{"compound": "free-standing HfO2 slab (parent phase: tetragonal P42/nmc, orientation: (110), cation layers: 6)", "system": "indexed on a 3.6 × 3.6 × 5.2 Å cell, with 2 × (O added as a peroxide) on each face per 26 Å² cell", "method": "r2SCAN+rVV10", "remark": "not checked against measurements; the bare film was held to its symmetry", "surface peroxide formation energy E_f per extra O atom (bare slab reference, O2 reservoir, negative if favorable) [eV]": -0.218, "IP − IP_bare (each from the bulk valence band edge and averaged over both faces) [eV]": 0.19}
{"compound": "a free-standing (001) film of 6 cation layers cut from polar orthorhombic (Pca21) Hf0.5Zr0.5O2", "system": "polar axis c, Hf and Zr in alternate planes, with 3 H2O taken up on each face and 1 × (H⁺ taken off on the positive face and H⁺ added on the negative face) per 26 Å² cell", "method": "r2SCAN+rVV10", "remark": "not checked against measurements; rough, as the bare film leaves this phase", "reaction energy ΔE_rxn for H2O uptake (per cell, bare-film reference, negative if downhill) [eV]": -8.227}
{"compound": "free-standing (101) slab of polar orthorhombic (Pca21) ZrO2 with 8 cation layers", "system": "polar axis c, at -3% biaxial strain, with 1 × (OH⁻ added on the positive face and H⁺ added on the negative face) per 35 Å² cell", "method": "PBEsol on r2SCAN+rVV10 geometries", "remark": "not checked against measurements; rough, as the bare film leaves this phase", "ΔE_rxn per pair of charges added to the faces (clean-slab reference, H2O consumed, exothermic if negative) [eV]": -2.665}